| Compound | Case | Method | Remark | non-dissociative adsorption energy (negative if bound) [eV] |
|---|---|---|---|---|
| TiN(111) ending in a complete oxygen layer at the would-be nitrogen sites, with every third O atom bonded to H | bis(tert-butylimido)bis(dimethylamido)molybdenum adsorbed, slab cell with a surface area of 1.62 nm² | optB88-vdW//r2SCAN+rVV10 | not checked against measurements | -1.54 |
| clean (0001) surface of ruthenium | HfCl4 adsorbed on a full inhibitor layer of p-toluidine (bound by toluidine → C7H8N* + ½ H2; 1.9 per nm²), slab cell with a surface area of 1.57 nm² | rev-vdW-DF2//r2SCAN+rVV10 | not checked against measurements | -0.87 |
| amorphous HfO2 with 6.7 OH per nm² | MoO2Cl2 adsorbed on a full inhibitor layer of bis(dimethylamino)dimethylsilane (bound by SiMe2(NMe2)2 + H* → SiC4H12N* + C2H7N; 1.7 per nm²), 1.19 nm² cell | rev-vdW-DF2//r2SCAN+rVV10 | not checked against measurements; includes a rearrangement of the surface; one patch of a glass that a learned potential made | -1.36 |
| a-SiO2 with an OH site density of 4.1 sites/nm² | HfCl4 adsorbed on a full inhibitor layer of phenol (bound by phenol + OH* → C6H5O* + H2O; 4.1 per nm²), slab cell with a surface area of 1.45 nm² | HSE06-D3(BJ)//r2SCAN+rVV10 | not checked against measurements; one patch of a glass that a learned potential made; the slab has a lower form | -0.68 |
| tungsten (110) surface with an ordered (2×1) oxygen adlayer in three-fold hollows at half-monolayer coverage | tetrakis(dimethylamido)hafnium adsorbed on a full inhibitor layer of aniline (bound by aniline → C6H6N* + ½ H2; 3.5 per nm²), slab cell with a surface area of 1.70 nm² | optB88-vdW//r2SCAN+rVV10 | not checked against measurements | -0.80 |
| molybdenum (110) surface with an ordered (2×1) oxygen adlayer in three-fold hollows at half-monolayer coverage | MoCl5 adsorbed on a full inhibitor layer of butanethiol (bound by BuSH → C4H9S* + ½ H2; 5.0 per nm²), less one molecule per cell,, slab cell with a surface area of 1.82 nm² | rev-vdW-DF2//r2SCAN+rVV10 | not checked against measurements; the adsorbed precursor is ionized, so this holds only at about one per cell; the reference layer relaxed to a lower form | -1.31 |
| a-Al2O3 with an OH site density of 7.2 sites/nm² | MoCl5 adsorbed on a full inhibitor layer of isopropanol (bound by iPrOH + OH* → C3H7O* + H2O; 3.6 per nm²), slab cell with a surface area of 1.11 nm² | rev-vdW-DF2//r2SCAN+rVV10 | not checked against measurements; one patch of a glass that a learned potential made; the slab has a lower form | -0.37 |
| wurtzite CoO(0001) with 5.7 bridging OH per nm² (a model of cobalt's native oxide) | Hf(NO3)4 adsorbed, 1.40 nm² cell | HSE06-D3(BJ)//r2SCAN+rVV10 | not checked against measurements; includes a rearrangement of the surface; the adsorbed molecule has a nearly broken bond | -2.77 |